Simulation summary

formula & system & functional & remark & thermochemical threshold energy at 0 K [eV] \\
\hline
Br⁺ fragment ion production via e⁻ + IrOBr$_{2}$ → IrOBr + Br⁺ + 2e⁻ in the gas phase & - & CCSD(T)//ωB97X-D3(BJ) & not checked against measurements; some of this molecule's thresholds have a large triples correction; includes a large, rough spin-orbit shift; spin-contaminated & 14.10 \\
gas-phase dissociative ionization e⁻ + AlMe2(GeH3) → AlMe(GeH3) + CH3⁺ + 2 e⁻ & - & B2GP-PLYP-D3(BJ)//ωB97X-D3(BJ) & not checked against measurements & 13.14 \\
gas-phase dissociative electron attachment e⁻ + c-C3F6 → C3F5 (SMILES F[C]1C(F)(F)C1(F)F) + F⁻ & parent molecule: hexafluorocyclopropane & B2GP-PLYP-D3(BJ)//ωB97X-D3(BJ) & not checked against measurements & 1.55 \\
gas-phase ion-pair formation e⁻ + imidazole → C3H3N2⁺ (SMILES C1=CN=C[N]1) + H⁻ + e⁻ & - & CCSD(T)//ωB97X-D3(BJ) & not checked against measurements & 12.95 \\
the gas-phase dissociative ionization e⁻ + SiMe2I → SiMe2 + I⁺ + 2 e⁻ & - & r²SCAN-D4//ωB97X-D3(BJ) & not checked against measurements & 13.06 \\
the gas-phase dissociative electron attachment e⁻ + ZrS2 → ZrS⁻ + S & - & r²SCAN-D4//ωB97X-D3(BJ) & not checked against measurements & 3.90 \\
dissociative ionization of gaseous Fe(CO)(NO) to Fe(NO)⁺ + CO + 2e⁻ by electron impact & - & r²SCAN-D4//ωB97X-D3(BJ) & not checked against measurements & 9.20 \\
the gas-phase ion-pair formation e⁻ + WCl4(NH2) → WCl3(NH2)⁺ + Cl⁻ + e⁻ & - & ωB97M-V//ωB97X-D3(BJ) & not checked against measurements & 7.13 \\
the gas-phase dissociative ionization e⁻ + NCl2Br → NClBr⁺ + Cl + 2 e⁻ & - & ωB97M-V//ωB97X-D3(BJ) & not checked against measurements & 11.35 \\
S atom elimination from MoS$_{3}$ upon gas-phase electron capture to leave the MoS$_{2}$⁻ anion & - & ωB97M-V//ωB97X-D3(BJ) & not checked against measurements; unsure, as CCSD(T) disagrees & 1.32 \\
gas-phase reaction e + AsH$_{2}$(SH) → SH⁺ + AsH$_{2}$ + 2e & - & r²SCAN-D4//ωB97X-D3(BJ) & not checked against measurements & 12.87 \\
gas-phase EI fragmentation Ga(O)H + e⁻ → [GaO]⁺ + H + 2e⁻ & - & B2GP-PLYP-D3(BJ)//ωB97X-D3(BJ) & not checked against measurements & 13.00 \\
the gas-phase ion-pair formation e⁻ + SiH2Br2 → SiHBr2⁺ + H⁻ + e⁻ & - & CCSD(T)//ωB97X-D3(BJ) & not checked against measurements & 10.71 \\
gas-phase EI fragmentation OsO$_{3}$F$_{2}$ + e⁻ → [OsO$_{3}$F]⁺ + F + 2e⁻ & - & B2GP-PLYP-D3(BJ)//ωB97X-D3(BJ) & not checked against measurements & 12.43 \\
the gas-phase ion-pair formation e⁻ + Ga(SiMe3)Cl2 → GaCl2⁻ + SiMe3⁺ + e⁻ & - & B2GP-PLYP-D3(BJ)//ωB97X-D3(BJ) & not checked against measurements & 6.31 \\
gas-phase dissociative ionization e⁻ + Ga(allyl)2 → Ga(allyl) + allyl⁺ + 2 e⁻ & - & r²SCAN-D4//ωB97X-D3(BJ) & not checked against measurements & 8.82 \\